[r²SCAN] interstitial H in amorphous In-Ge oxide (In:Ge = 5:1), charge -1, with H bonded to Ge at 1.61 Å, In at 2.07 Å, and 2.36 Å from the nearest O (remark: a learned potential made the glass; this method's wavenumbers just missed their lab check): highest harmonic wavenumber of H = 1780 cm-1, Bader charge of H = -0.44 e